First-principles data

1. BaAg2SnSe4 (I222, orthorhombic): PBE0 calculated bandgap energy 1.39 eV [lab value: band gap = 1.42 eV (orthorhombic)]
2. W4S3Se5 (P3m1), +2% biaxial strain in the (0001) plane: r2SCAN+D3(BJ) calculated bandgap energy 0.41 eV